Crystal & Symmetry & System & Method & Electronic density of states near the Fermi level (within about 0.2 eV) [states/eV per atom] & Strain energy [meV/atom] & Shear stress [GPa] \\
\hline
Sc5C & R-3m & under +1.5% shear between [11-20] and [1-100] & r2SCAN meta-GGA & 1.373 & 0.668 & 0.659 \\